Tm₂Fe₂Si₂C (C2/m, no. 12) | DFT (r2SCAN) | modulus of elasticity in shear: 82.4 GPa | Young modulus: 199 GPa | transverse contraction ratio: 0.21 | ρ: 8.19 g/cm3 | bulk modulus −V(∂P/∂V): 112 GPa | universal anisotropy index (5G_V/G_R + K_V/K_R − 6): 0.42
BaCaMgSbP (Cmc21) | r²SCAN+rVV10 | modulus of elasticity in shear: 24.4 GPa | Young modulus: 61.2 GPa | transverse contraction ratio: 0.25 | ρ: 3.92 g/cm3 | bulk modulus −V(∂P/∂V): 40.3 GPa | universal anisotropy index (5G_V/G_R + K_V/K_R − 6): 0.81